A surface Ru atom (bonded to 9 Ru, and to O and Ru of the adsorbate; 0.1 Å above the adsorbate-free surface's top heavy atom) beside the adsorbed product of the step RuO4 → RuO3* + O* on Ru(0001) (clean surface) (adsorbate coverage of 0.99 per nm²) was studied in r2SCAN ΔSCF on r2SCAN+rVV10 geometries (remark: its lab check passed, but had no case like this; the product may have lower forms), where its Ru 3d5/2 core-level binding energy (CLBE, Fermi-level reference, aligned to one measured peak) equals 280.15 eV, its binding energy offset of the ruthenium 3d5/2 photoemission peak from the substrate's own peak equals 0.16 eV, its Ru 3d5/2 initial-state shift vs. the substrate line equals 0.17 eV and its final-state contribution to the Ru 3d5/2 core-level shift relative to the substrate peak equals -0.01 eV.

A surface Ru atom (bonded to 6 Al and 4 Ru, and to C of the adsorbate; 0.1 Å above the adsorbate-free surface's top heavy atom; one of 2 alike) beside intact adsorbed CF2 on bare RuAl(110) (coverage 1.00 per nm²) was studied in PBEsol ΔSCF on r2SCAN+rVV10 geometries (remark: its lab check passed, but had no case like this; its calibration, in a metal, may not carry over; at best metastable, as a reacted form is lower), where its Ru 3d5/2 core-level binding energy (CLBE, Fermi-level reference, aligned to one measured peak) equals 278.92 eV.